DFT results

crystal  case  functional  remark  result
clean 2×1-reconstructed Si(001) surface  band of the Si-Si stretch of SiH2 bonded to two Si (mixed with the motion of the slab's own bonds; Si-Si stretch of SiH2 bonded to Si; one mode per cell) at the reacting site after the step Si2H6(g) → Si2H5* + H* (at the two atoms of one dimer (bare Si and bare Si)), 2.4 nm² surface cell  DFT-PBEsol  not checked against measurements; the product may have lower forms; rough, from few k-points  sum of the two in-plane components of the infrared intensity per cell 32 km/mol
β-Si₃N₄(0001) covered with NH₂ (6.0 nm⁻²) and NH (6.0 nm⁻²)  band of the umbrella of CH3 bonded to N (3 modes per cell) at the reacting site after the step N-H* + Hf(NEtMe)4 → N-Hf(NEtMe)3* + HNEtMe, 1.5 nm² surface cell  DFT-PBEsol  not checked against measurements; the product may have lower forms  absolute IR intensity A per cell (E-field perpendicular to the surface) 0.5 km/mol
α-cristobalite SiO2(101) with 4.9 single silanols per nm²  band of the antisymmetric deformation of CH3 bonded to Ga (4 modes per cell) at the reacting site after the step O-H* + GaMe3 → O-GaMe2* + CH4, 1.6 nm² cell  r2SCAN+rVV10  not checked against measurements; the product may have lower forms  absolute IR intensity A per cell (E-field perpendicular to the surface) 3.9 km/mol